| Crystal | Space group | System | Theory | Density of states within about 0.2 eV of the Fermi level [states/eV per atom] |
|---|---|---|---|---|
| orthorhombic Y$_3$IrO(100) surface | Cmcm | 7.3 Å thick layer | HSE06 | 0.434 |